First-principles data

LDA+U gives ordered PbZr0.5Ti0.5O3 [P4/mmm, no. 123] a directional harmonic mean hole mass ⟨1/m_h*⟩⁻¹ of 0.438 mₑ.